DFT results

monoclinic La₃IrZn₃ in C2/m, No. 12 was studied in r²SCAN, where its imaginary dielectric function ε2 (interband only) at 0.5 eV equals 82, its imaginary dielectric function ε2 (interband only) at 0.75 eV equals 55, its imaginary dielectric function ε2 (interband only) at 1 eV equals 38, its imaginary dielectric function ε2 (interband only) at 1.25 eV equals 29, its imaginary dielectric function ε2 (interband only) at 1.5 eV equals 23 and its imaginary dielectric function ε2 (interband only) at 2 eV equals 18. BaCa5Au6 in P2/m was studied in r²SCAN, where its imaginary dielectric function ε2 (interband only) at 3 eV equals 9.3 and its imaginary dielectric function ε2 (interband only) at 5 eV equals 5.4. tetragonal ScIr₂Zn in P4/mmm, No. 123 was studied in r²SCAN, where its imaginary dielectric function ε2 (interband only) at 3 eV equals 10 and its imaginary dielectric function ε2 (interband only) at 5 eV equals 13. Within r²SCAN, hexagonal GaVS₂ in P-6m2, No. 187 is found to have an imaginary dielectric function ε2 (interband only) at 3 eV of 7.6 and an imaginary dielectric function ε2 (interband only) at 5 eV of 10. Within r²SCAN, cubic Zr₃NiAl₂N in Fd-3m, No. 227 is found to have an imaginary dielectric function ε2 (interband only) at 3 eV of 13 and an imaginary dielectric function ε2 (interband only) at 5 eV of 7.2. orthorhombic Mg₅Ni₆Ge in Immm, No. 71 was studied in r²SCAN, where its imaginary dielectric function ε2 (interband only) at 0.5 eV equals 62, its imaginary dielectric function ε2 (interband only) at 0.75 eV equals 26, its imaginary dielectric function ε2 (interband only) at 1 eV equals 20, its imaginary dielectric function ε2 (interband only) at 1.25 eV equals 17, its imaginary dielectric function ε2 (interband only) at 1.5 eV equals 14 and its imaginary dielectric function ε2 (interband only) at 2 eV equals 11. Within r²SCAN, RbAg2(CO3)2 in P-1 is found to have an imaginary dielectric function ε2 (interband only) at 0.5 eV of 13, an imaginary dielectric function ε2 (interband only) at 0.75 eV of 2.7, an imaginary dielectric function ε2 (interband only) at 1 eV of 0.01, an imaginary dielectric function ε2 (interband only) at 1.25 eV of 0.17, an imaginary dielectric function ε2 (interband only) at 1.5 eV of 0.83 and an imaginary dielectric function ε2 (interband only) at 2 eV of 0.88. Within r2SCAN+rVV10, hexagonal BaCuSb in P-6m2, No. 187 is found to have an imaginary dielectric function ε2 (interband only) at 3 eV of 8.9 and an imaginary dielectric function ε2 (interband only) at 5 eV of 6.6. tetragonal CrFe₂Pt in I4/mmm, No. 139 was studied in r²SCAN, where its imaginary dielectric function ε2 (interband only) at 0.5 eV equals 8.8, its imaginary dielectric function ε2 (interband only) at 0.75 eV equals 9.8, its imaginary dielectric function ε2 (interband only) at 1 eV equals 14, its imaginary dielectric function ε2 (interband only) at 1.25 eV equals 22, its imaginary dielectric function ε2 (interband only) at 1.5 eV equals 31 and its imaginary dielectric function ε2 (interband only) at 2 eV equals 30. tetragonal ordered ZnGa₄.₅Al₀.₅ in P4/mmm, No. 123 was studied in r²SCAN, where its imaginary dielectric function ε2 (interband only) at 3 eV equals 4.5 and its imaginary dielectric function ε2 (interband only) at 5 eV equals 1.4. cubic Zr₆Zn₂₃B in Fm-3m, No. 225 was studied in r²SCAN, where its imaginary dielectric function ε2 (interband only) at 3 eV equals 19 and its imaginary dielectric function ε2 (interband only) at 5 eV equals 8.5. orthorhombic Mg₂AuZn in Cmcm, No. 63 was studied in r²SCAN, where its imaginary dielectric function ε2 (interband only) at 3 eV equals 6.5 and its imaginary dielectric function ε2 (interband only) at 5 eV equals 2.3.